According to PW6B95-D3(BJ)//ωB97X-D3(BJ), the reactant complex of the gas-phase protolysis Ir(acac)(cod) + HCOOH → Ir(HCOO)(cod) + Hacac (singlet; Hacac: acetylacetone (enol), acac: acetylacetonate, cod: 1,5-cyclooctadiene) (remark: not checked against measurements) has an enthalpy at 298 K relative to the separated reactants of -34.6 kJ/mol.
At the PW6B95-D3(BJ)//ωB97X-D3(BJ) level, the reactant complex of the gas-phase protolysis Al(CH3O)Cl2 + CH3OH → Al(CH3O)2Cl + HCl (singlet) (remark: not checked against measurements) shows an enthalpy at 298 K relative to the separated reactants of -117.6 kJ/mol.
According to ωB97M-V//ωB97X-D3(BJ), the reactant complex of the gas-phase protolysis WHCp2(OH) + H2O → WCp2(OH)2 + H2 (singlet spin state) (remark: not checked against measurements) has an enthalpy at 298 K relative to the separated reactants of -44.2 kJ/mol.
At the PW6B95-D3(BJ)//ωB97X-D3(BJ) level, the product complex of the gas-phase ligand exchange AlH(CH3)2 + BBr3 → AlH(CH3)Br + BBr2CH3 (singlet) (remark: not checked against measurements) shows an enthalpy at 298 K relative to the separated reactants of -237.5 kJ/mol.
According to PW6B95-D3(BJ)//ωB97X-D3(BJ), the reactant complex of the gas-phase reaction Hf(CH3O)(MeCp)2(CH3) + Si(O)(OSiH3)2 → Hf(OSi(CH3)(OSiH3)2)(CH3O)(MeCp)2 (singlet; second reactant: a molecular model of a silanone, which is an Si=O; surface modeled: silica) (remark: not checked against measurements) has an enthalpy at 298 K relative to the separated reactants of -106.7 kJ/mol.
At the r2SCAN-D4//ωB97X-D3(BJ) level, the prereaction complex for the ligand exchange MoBr4(g) + BCl3(g) → MoBr3Cl(g) + BBrCl2(g) (triplet state) (remark: not checked against measurements) shows an enthalpy at 298 K relative to the separated reactants of -7.2 kJ/mol.
According to r2SCAN-D4//ωB97X-D3(BJ), the entrance-channel complex of the gas-phase WOF4 + HCOOH → W(HCOO)(OH)F4 addition (singlet spin state) (remark: not checked against measurements) has an enthalpy at 298 K relative to the separated reactants of -58.7 kJ/mol.
At the PW6B95-D3(BJ)//ωB97X-D3(BJ) level, the W(CH3)6···CH3 pre-reaction complex for gas-phase abstraction leading to W(CH2)(CH3)5 + CH4 (in the doublet electronic state) (remark: not checked against measurements) shows an enthalpy at 298 K relative to the separated reactants of -1.6 kJ/mol.
At the PW6B95-D3(BJ)//ωB97X-D3(BJ) level, the reactant-side complex (gas-phase insertion, Nb(CH3)3Cl2 + SiF2 → Nb(SiClF2)(CH3)3Cl) (singlet spin state) (remark: not checked against measurements) shows an enthalpy at 298 K relative to the separated reactants of -23.5 kJ/mol.
According to PBE0-D3(BJ)//ωB97X-D3(BJ), the initial complex formed between Ta(OH)3Br2 and H2O in the gas phase before protolytic cleavage to Ta(OH)4Br and HBr (singlet spin state) (remark: not checked against measurements) has an enthalpy at 298 K relative to the separated reactants of -59.6 kJ/mol.
At the ωB97M-V//ωB97X-D3(BJ) level, the product complex of the gas-phase protolysis Ru(CH3)Cp(CO)2 + CH3OH → Ru(CH3O)(CH3)(CO)2 + CpH (singlet spin state) (remark: not checked against measurements) shows an enthalpy at 298 K relative to the separated reactants of 115.3 kJ/mol.
At the PW6B95-D3(BJ)//ωB97X-D3(BJ) level, the reactant complex of the gas-phase oxidative addition RhCl(CO)2 + Cl2 → RhCl3(CO)2 (singlet) (remark: not checked against measurements) shows an enthalpy at 298 K relative to the separated reactants of -62.3 kJ/mol.
At the PW6B95-D3(BJ)//ωB97X-D3(BJ) level, the reactant complex of the gas-phase protolysis Hf(OH)3I + H2O → Hf(OH)4 + HI (singlet) (remark: not checked against measurements) shows an enthalpy at 298 K relative to the separated reactants of -54.4 kJ/mol.
According to r2SCAN-D4//ωB97X-D3(BJ), the reactant complex of the gas-phase oxidative addition CuCp + CH3CH2I → Cu(C2H5)CpI (singlet) (remark: not checked against measurements) has an enthalpy at 298 K relative to the separated reactants of -136.6 kJ/mol.
According to r2SCAN-D4//ωB97X-D3(BJ), the reactant complex of the gas-phase ligand exchange Sn(N(CH3)2)4 + BH3 → SnH(N(CH3)2)3 + BH2N(CH3)2 (singlet spin state) (remark: not checked against measurements) has an enthalpy at 298 K relative to the separated reactants of -170.4 kJ/mol.
At the PW6B95-D3(BJ)//ωB97X-D3(BJ) level, an intermediate of the gas-phase ligand exchange Ti(CH3)Cl3 + Al(C2H5)3 → Ti(C2H5)(CH3)Cl2 + Al(C2H5)2Cl (singlet, with both the old and the new bonds) (remark: not checked against measurements) shows an enthalpy at 298 K relative to the separated reactants of -58.4 kJ/mol.
According to PBE0-D3(BJ)//ωB97X-D3(BJ), the product complex of the gas-phase protolysis Cu(P(CH3)3)Cp + N2H4 → Cu(P(CH3)3)(NH2NH) + CpH (singlet spin state) (remark: not checked against measurements) has an enthalpy at 298 K relative to the separated reactants of 63.6 kJ/mol.
At the r2SCAN-D4//ωB97X-D3(BJ) level, the reactant complex of the gas-phase protolysis Cu(dmap)2 + N2H4 → Cu(NH2NH)(dmap) + Hdmap (doublet; Hdmap: 1-dimethylamino-2-propanol, dmap: 1-dimethylamino-2-propoxide) (remark: not checked against measurements) shows an enthalpy at 298 K relative to the separated reactants of -44.6 kJ/mol.
At the r2SCAN-D4//ωB97X-D3(BJ) level, the product complex of the gas-phase ligand exchange WOF4 + SiH(CH3)3 → WH(O)F3 + SiF(CH3)3 (singlet) (remark: not checked against measurements) shows an enthalpy at 298 K relative to the separated reactants of -56.1 kJ/mol.
At the PW6B95-D3(BJ)//ωB97X-D3(BJ) level, the initial complex formed between Ga(CH3O)2F and CH3OH in the gas phase before protolytic cleavage to Ga(CH3O)3 and HF (singlet spin state) (remark: not checked against measurements) shows an enthalpy at 298 K relative to the separated reactants of -81.5 kJ/mol.
According to ωB97M-V//ωB97X-D3(BJ), the reactant complex of the gas-phase ligand exchange V(N(CH3)2)4 + AlCl3 → V(N(CH3)2)3Cl + Al(N(CH3)2)Cl2 (in the doublet electronic state) (remark: not checked against measurements) has an enthalpy at 298 K relative to the separated reactants of -179.8 kJ/mol.
According to ωB97M-V//ωB97X-D3(BJ), an intermediate in the gas-phase exchange of ligands between SnCl2 and SiF4 to give SnClF and SiClF3 (singlet state, after bond formation but before bond cleavage) (remark: not checked against measurements) has an enthalpy at 298 K relative to the separated reactants of 47.1 kJ/mol.
According to PBE0-D3(BJ)//ωB97X-D3(BJ), an intermediate in the gas-phase exchange of ligands between ZrHCl3 and BH3 to give ZrH2Cl2 and BH2Cl (singlet state, after bond formation but before bond cleavage) (remark: not checked against measurements) has an enthalpy at 298 K relative to the separated reactants of -101.3 kJ/mol.
At the r2SCAN-D4//ωB97X-D3(BJ) level, the post-reaction complex of the gas-phase protolysis WOF3I + HI → WOF2I2 + HF (singlet spin state) (remark: not checked against measurements) shows an enthalpy at 298 K relative to the separated reactants of 0.2 kJ/mol.
According to PBE0-D3(BJ)//ωB97X-D3(BJ), an intermediate of the gas-phase ligand exchange Ti(N(CH3)2)4 + SiH2Cl2 → TiH(N(CH3)2)3 + SiHCl2N(CH3)2 (singlet state, after bond formation but before bond cleavage) (remark: not checked against measurements) has an enthalpy at 298 K relative to the separated reactants of -18.5 kJ/mol.
According to ωB97M-V//ωB97X-D3(BJ), the reactant complex of the gas-phase oxidative addition Ir(EtCp)(CO) + SiH2Cl2 → Ir(SiH2Cl)(EtCp)Cl(CO) (triplet state) (remark: not checked against measurements; strong spin-orbit coupling is left out) has an enthalpy at 298 K relative to the separated reactants of -20.1 kJ/mol.
At the ωB97M-V//ωB97X-D3(BJ) level, an intermediate of the gas-phase ligand exchange Ti(CH3CH(CH3)O)4 + BH3 → TiH(CH3CH(CH3)O)3 + BH2OCH(CH3)2 (singlet state, after bond formation but before bond cleavage) (remark: not checked against measurements) shows an enthalpy at 298 K relative to the separated reactants of -119.5 kJ/mol.
At the r2SCAN-D4//ωB97X-D3(BJ) level, the reactant complex of the gas-phase ligand exchange NbH3Cp2 + Zn(C2H5)2 → NbH2(C2H5)Cp2 + ZnH(C2H5) (singlet spin state) (remark: not checked against measurements) shows an enthalpy at 298 K relative to the separated reactants of -47.2 kJ/mol.
According to PBE0-D3(BJ)//ωB97X-D3(BJ), the reactant complex of the gas-phase abstraction Ni(Me-amd)2 + OH → Ni(CH3NC(CH2)NCH3)(Me-amd) + H2O (doublet; Me-amd: N,N'-dimethylacetamidinate) (remark: not checked against measurements) has an enthalpy at 298 K relative to the separated reactants of -156.1 kJ/mol.
According to ωB97M-V//ωB97X-D3(BJ), the product complex of WF6 + CH3C(O)OH → W(CH3C(O)O)F5 + HF (gas-phase protolysis) (singlet spin state) (remark: not checked against measurements) has an enthalpy at 298 K relative to the separated reactants of 17.2 kJ/mol.
At the r2SCAN-D4//ωB97X-D3(BJ) level, the complex of RhH3 with BH2Cl formed when RhH2Cl and BH3 exchange ligands in the gas phase (singlet spin state) (remark: not checked against measurements) shows an enthalpy at 298 K relative to the separated reactants of -212.5 kJ/mol.
According to PBE0-D3(BJ)//ωB97X-D3(BJ), the reactant complex of the gas-phase abstraction Ir(Me-amd)(CO)2 + Cl → Ir(CH3NC(CH2)NCH3)(CO)2 + HCl (doublet; Me-amd: N,N'-dimethylacetamidinate) (remark: not checked against measurements) has an enthalpy at 298 K relative to the separated reactants of -182.3 kJ/mol.